DFT results

When trigonal AlGa<sub>2</sub>Pd<sub>2</sub> (P-3m1, trigonal) is calculated with DFT-PBEsol, the bulk modulus is 133 GPa.

When tetragonal In<sub>2</sub>LiS<sub>2</sub>Sb (I-4m2, tetragonal) is calculated with PET-OMat-S (machine-learned potential), the bulk modulus is 35 GPa.

We ran SevenNet-l3i5 (machine-learned potential) on PtGdLiGe2 (I-4m2, #119) and found that its bulk modulus is 95 GPa.

When orthorhombic Bi<sub>2</sub>Sc<sub>3</sub>Se (Immm, orthorhombic) is calculated with DFT-PBEsol, the bulk modulus is 71 GPa.

We ran DFT-HSE06 on Sc3ZnAl2 (P4/mmm) and found that its bulk modulus is 81 GPa.

When tetragonal Ni<sub>5</sub>PTi (P4/mmm, tetragonal) is calculated with DFT-PBEsol, the bulk modulus is 212 GPa.

When Mg3AgCu2 (P-3m1) is calculated with DFT-PBEsol, the bulk modulus is 75 GPa.

When hexagonal Ge<sub>2</sub>Pd<sub>6</sub>Si (P-62m, hexagonal) is calculated with DFT-PBEsol, the bulk modulus is 188 GPa.

We ran MACE-MPA-0 (machine-learned potential) on LaRuBiO6 (P312) and found that its bulk modulus is 107 GPa.

When cubic PbSn<sub>3</sub> (Pm-3m, cubic) is calculated with DFT-PBEsol, the bulk modulus is 54 GPa.

We ran PET-OMat-S (machine-learned potential) on tetragonal AlPd<sub>6</sub>Ta (P4/mmm, tetragonal) and found that its bulk modulus is 170 GPa.

When cubic Al<sub>6</sub>CuRu (Fm-3m, cubic) is calculated with PET-OMAD-S (machine-learned potential), the bulk modulus is 129 GPa.

When cubic La<sub>3</sub>OY (Pm-3m, cubic) is calculated with DFT-HSE06, the bulk modulus is 53 GPa.

When monoclinic C<sub>3</sub>Ge<sub>5</sub> (Cm, monoclinic) is calculated with DFT-HSE06, the bulk modulus is 128 GPa.

We ran MACE-MPA-0 (machine-learned potential) on Ti4NiGaC2 (P-6m2) and found that its bulk modulus is 144 GPa.

We ran DFT-PBEsol on tetragonal AgCuHgSe<sub>4</sub>Si (I-4, tetragonal) and found that its bulk modulus is 64 GPa.

We ran DFT-PBEsol on hexagonal Hf<sub>3</sub>N<sub>6</sub>Ti<sub>2</sub>Zr (P-6m2, hexagonal) and found that its bulk modulus is 275 GPa.

When AlB2-type B<sub>2</sub>Y is calculated with DFT-PBEsol, the bulk modulus is 173 GPa.

We ran DFT-r2SCAN on cubic CoGaSn (F-43m, cubic) and found that its bulk modulus is 120 GPa.

When monoclinic IrRuSi<sub>4</sub>Ti<sub>4</sub> (C2/m, monoclinic) is calculated with DFT-PBEsol, the bulk modulus is 188 GPa.

We ran DFT-PBEsol on orthorhombic CuLaPd<sub>4</sub> (Cmmm, orthorhombic) and found that its bulk modulus is 144 GPa.

We ran DFT-r2SCAN on Gd3C (Immm) and found that its bulk modulus is 53 GPa.

When monoclinic CoNi<sub>2</sub>Pt<sub>6</sub>Zn<sub>3</sub> (C2/m, monoclinic) is calculated with DFT-r2SCAN, the bulk modulus is 213 GPa.

We ran DFT-HSE06 on hexagonal AgBa<sub>2</sub>CuP<sub>2</sub> (P-6m2, hexagonal) and found that its bulk modulus is 57 GPa.